{"compound": "cubic antiperovskite Ca3GeO", "space_group": "Pm-3m", "method": "MACE-MPA-0 (machine-learned potential)", "B_0 [GPa]": 61}
{"compound": "MgZn5Se6", "space_group": "Cm", "method": "DFT-PBE", "formation energy from the elements [eV per atom]": -0.79}